DFT results

compound  case  method  remark  threshold recoil energy (at which the Si leaves as Si) [eV]
β-Si3N4(0001) with 6.0 NH2 and 6.0 NH per nm², then modified (NH2 replaced by Br: 0.7 per nm²)  recoil ejection of SiBr from the surface, kick along the outward normal to the group SiBr as a whole, which has 3 Si-N bonds to the surface and whose Si lies 2.30 Å below the highest atom, 1.50 nm² cell at 0 K  r2SCAN molecular dynamics  not checked against measurements; a weaker kick already tears the group apart; the threshold for a recoil of one of its atoms alone could be quite different  62.5